Computed values

At the r2SCAN+rVV10 level, C32H30N4O10 in P-1, #2 shows an E(VB) − E(VB−1) of 0.07 eV.
At the r2SCAN+rVV10 level, C18H16N2O2S2 in P-1, #2 shows an E(VB) − E(VB−1) of 0.06 eV.